In experiments on unstrained CdS (zincblende, F-43m), the band gap is 2.4 eV (300 K, direct). Within PBEsol, zinc-blende cadmium sulfide in No. 216 (-0.5% biaxial strain in the (110) plane) is found to have a theoretical lowest direct bandgap of 1.003 eV.
ordered GaP₀.₅Sb₀.₅ in No. 12 was studied in HSE06 (remark: doubtful: it includes the strain energy of another functional's geometry), where its heat of formation equals 0.01 eV per atom.
aluminum monoxycarbide (Al₂CO) in No. 166 (at 3 GPa) was studied in mBJ (remark: doubtful: the run may have ended in a false, metastable or unconverged electronic or spin state), where its theoretical lowest direct bandgap equals 1.742 eV.
Within r²SCAN+SOC, Sc2AuGa3 in P3m1 is found to have a heat of formation of -0.76 eV per atom.
Within r²SCAN+D3(BJ)+SOC, AgInSn in No. 131 is found to have a density of states within about 0.2 eV of the Fermi energy of 0.346 states/eV per atom.
MnZn₅ in No. 65 was studied in PBEsol, where its polycrystalline P-wave velocity equals 4.716 km/s, its transverse elastic wave velocity in the polycrystal equals 2.558 km/s and its elastic Debye temperature θD equals 358.5 K.
NbMnIrNi in Pmmm was studied in r2SCAN, where its lowest zone-center optical phonon frequency (negative if imaginary) equals 145.2 cm⁻¹.
Within optB86b-vdW, ordered Sr₀.₇₅Ca₀.₂₅Br₂ in No. 139 (+3% uniaxial strain along [001]) is found to have a theoretical lowest direct bandgap of 3.909 eV.